compound, method, remark, result
AlInP2 (112) [zincblende (110)]/LaAsTe (001) interface, r2SCAN+rVV10 with HSE06 band edges, -, barrier height for holes going from AlInP2 to LaAsTe -0.98 eV; barrier height for electrons going from LaAsTe to AlInP2 0.75 eV
R-3m NiCl2(0001) on Fm-3m BaTe(100), r2SCAN+rVV10 with HSE06 band edges, -, barrier height for holes going from NiCl2 to BaTe -2.99 eV; barrier height for electrons going from BaTe to NiCl2 -0.80 eV
"InSb (100)/CdZnTe2 (001) [zincblende (100)] interface, fit 4", HSE06, not checked against measurements, barrier height for holes going from InSb to CdZnTe2 0.46 eV; barrier height for electrons going from CdZnTe2 to InSb -0.99 eV
I-42d CdSiAs2(110) on I-42d AgInS2(110), r2SCAN+rVV10 with HSE06 band edges, not checked against measurements, barrier height for holes going from CdSiAs2 to AgInS2 0.74 eV; barrier height for electrons going from AgInS2 to CdSiAs2 0.74 eV